DFT results

* rhombohedral Sr3ZnPtO6 (R-3c), copper at the zinc position, substitution level 1/4: HISS (remark: doubtful) computed largest gap near EF 4.163 eV
* tetragonal FeBi2 (I4/mcm), (101) surface plane, slab thickness = 6.5 Å: DFT (r2SCAN) (remark: doubtful: it includes the strain energy of another functional's geometry) surface energy σ 0.29 J m⁻²